Calculated properties

Within HSE12s, the (100) surface of Pd6SnTe2 in I4mm (8.0 Å slab) is found to have a calculated bandgap energy of 0.00 eV.
K at the Ba position (K_Ba) in Ba2HfTaO6 in Fm-3m (sublattice concentration 1/8) was studied in PBEsol, where its density of electronic states g(E) within roughly 0.4 eV on either side of the Fermi level equals 0.162 states/eV per atom.
Within PBEsol+DMFT, the (001) surface of Cu4MnTe4 in I-42m (17.7 Å slab) is found to have a maximum long-time d-shell magnetic moment in the paramagnetic phase of 3.768 Bohr magnetons and a max. instantaneous d moment of 3.890 Bohr magnetons.
Sb substituting for Te in Ba2SeTe in R-3m (1 in 7) was studied in r2SCAN+D3(BJ)-ATM, where its cell spin magnetic moment equals 1 Bohr magnetons and its maximum spin magnetic moment on a single atom equals 0.579 Bohr magnetons.
The (110) surface of SrY4Se5 in C2/m (7.7 Å slab) was studied in HSEsol, where its work function equals 3.34 eV.
As at the Te position (As_Te) (site 1 of 4) in ZrSeTe in Cm (sublattice concentration 1/12) was studied in rVV10, where its substitutional energy equals 0.84 eV.
Within HSE06, the (101) surface of Hf4NiSi in P4/mcc (4.0 Å slab) is found to have a work function of 3.87 eV.
A neutral La-site vacancy (V_La) in LaRh4Ge2 in P4_2/mnm (28-atom supercell) was studied in rMS-RPBEl, where its density of electronic states g(E) within roughly 0.4 eV on either side of the Fermi level equals 0.638 states/eV per atom.
Within PBEsol, Ga substituting for Ge in Mg2Ir5B2Ge in P4/mbm (1 in 4) is found to have a density of electronic states g(E) within roughly 0.4 eV on either side of the Fermi level of 0.180 states/eV per atom.
Within PBEsol, a neutral Fe-on-Rh antisite (site 2 of 5) in VFeRh14 in P4/mmm (32-atom cell, from the pure elements) is found to have a formation energy E_f of -0.36 eV.
A neutral In-site vacancy (V_In) (site 4 of 5) in Au3In5Sn in P3m1 (relative to the pure elements, supercell of 36 atoms) was studied in optB88-vdW (remark: doubtful: it includes the strain energy of another functional's geometry), where its formation energy E_f equals 0.62 eV.
Within r2SCAN, a neutral O interstitial defect (O_i) in In5Ga3P8 in Cm (relative to the pure elements, supercell of 32 atoms) is found to have a formation energy E_f of -1.69 eV.